a-InGaZnO4, Zn atom (bonded to 4 O; to 5 O without the defect; 2.77 Å from the defect) at an O vacancy holding two H (charge +2; as one H on metal and a hydroxyl; the missing O was bonded to 3 In and 1 Ga; nearest metals In at 2.1 Å, In at 2.2 Å, Ga at 2.3 Å, In at 2.4 Å and Ga at 3.4 Å)
functional: r2SCAN
remark: not checked against measurements; a learned potential made the glass; without the cell's charged background, about 0.2 eV higher per unit of positive charge; with the core hole its sign may differ
initial-state Zn 1s core-level binding energy shift relative to the Zn average in the defect-free film: 0.27 eV
initial-state Zn 1s core-level binding energy shift relative to the same atom in the defect-free structure: 0.01 eV